Formula; Case; Functional; Remark; Result
thermal ALD of TiSi2 on Si-terminated C49-TiSi2(021) (axes a < c < b) from TiCl4, then Si2Cl6, then H2; doses: 10 Pa for 2 s then 100 Pa for 10 s then 100 Pa for 10 s, with 5 s purges; a mean-field microkinetic model on optB88-vdW//rev-vdW-DF2 (worse than guessing on published processes); "this model missed its lab check; no growth of TiSi2; that may be false, as this functional puts deposition too far uphill"; "net growth per cycle (GPC) of Si at 100 °C 0.00 atoms/nm²; net growth per cycle (GPC) of Ti at 100 °C 0.00 atoms/nm²; net growth per cycle (GPC) of Si at 200 °C 0.00 atoms/nm²; net growth per cycle (GPC) of Ti at 200 °C 0.00 atoms/nm²; net growth per cycle (GPC) of Si at 300 °C 0.00 atoms/nm²; net growth per cycle (GPC) of Ti at 300 °C 0.00 atoms/nm²"
thermal ALD of WSi2 on Si-terminated tetragonal WSi2(112) using WCl5 and then SiH2I2; doses: 10 Pa for 2 s then 100 Pa for 10 s, with 5 s purges; a mean-field microkinetic model on r²SCAN+rVV10//rev-vdW-DF2 (worse than guessing on published processes); "this model missed its lab check; some by-products' volatility is assumed; saturation is unsure, as dense layers rebuild the surface; no growth of WSi2, with solid WCl2 favoured; that may be false, as this functional puts deposition too far uphill"; "net growth per cycle (GPC) of Si at 200 °C 0.00 atoms/nm²; net growth per cycle (GPC) of W at 200 °C 0.00 atoms/nm²"
thermal TiSi ALD on Si-terminated TiSi(210) (b < c < a) using a TiBr4/SiH3Cl pulse sequence; doses: 10 Pa for 2 s then 100 Pa for 10 s, with 5 s purges; a mean-field microkinetic model on optB88-vdW//rev-vdW-DF2 (worse than guessing on published processes); "this model missed its lab check; no growth of TiSi; that may be false, as this functional puts deposition too far uphill"; "net growth per cycle (GPC) of Si at 400 °C 0.00 atoms/nm²; net growth per cycle (GPC) of Ti at 400 °C 0.00 atoms/nm²"
thermal ALD of TaSi2 on Si-terminated TaSi2(10-12) using Ta(CH3O)5, Si2Cl6 and H2 in sequence; doses: 10 Pa for 2 s then 100 Pa for 10 s then 100 Pa for 10 s, with 5 s purges; a mean-field microkinetic model on rev-vdW-DF2 (worse than guessing on published processes); "this model missed its lab check; growth from the precursor alone may be false; the model has no sink for the precursor's carbon, so any that stays limits growth; saturation is unsure, as dense layers rebuild the surface; no growth of TaSi2, with solid C favoured; that may be false, as this functional puts deposition too far uphill"; "net growth per cycle (GPC) of Si at 100 °C 0.00 atoms/nm²; net growth per cycle (GPC) of Ta at 100 °C 0.00 atoms/nm²; net growth per cycle (GPC) of Si at 200 °C 0.00 atoms/nm²; net growth per cycle (GPC) of Ta at 200 °C 0.00 atoms/nm²"